{"formula": "chalcopyrite CuGaTe₂", "sg": "I-42d", "xc": "DFT-LDA", "volume [Å³ per atom]": 25.9}